Computed values

| compound | space group | system | theory | remark | atomic volume [A^3/atom] |
|---|---|---|---|---|---|
| Pb3GeSn2 | P3m1 | - | r2SCAN meta-GGA | - | 36.4 |
| Sc2In2AlN5 | R-3m | under 1.5 GPa pressure | DFT (PBEsol) | - | 11.1 |
| ZnTlF6 | P-1 | - | rVV10 | doubtful: it relaxed to a cell whose proportions differ from the given one's by over 8% | 13.7 |
| Ga2AlInAs3Sb | Cm | - | HSE06 hybrid DFT | - | 25.7 |